Formula	Space group	System	Theory	Remark	Formation energy [eV]
GeSiO$_{4}$	C222$_{1}$, No. 20	neutral native oxygen interstitial (O$_\text{i}$), 24-atom cell, chemical potentials of the pure elements	PBE	doubtful: it includes the strain energy of another functional's geometry	1.94
Al$_{2}$PAs	R3m, No. 160	neutral native arsenic interstitial (As$_\text{i}$), 28-atom cell, chemical potentials of the pure elements	PBEsol	-	3.16
CoNiB$_{2}$	Amm2, No. 38	neutral nickel vacancy (V$_\text{Ni}$), 24-atom cell, chemical potentials of the pure elements	PBEsol	-	2.05
BaSrTi$_{2}$O$_{6}$	Pm, No. 6	neutral native oxygen interstitial (O$_\text{i}$), 30-atom cell, chemical potentials of the pure elements	MACE-MPA-0 (machine-learned potential)	-	1.47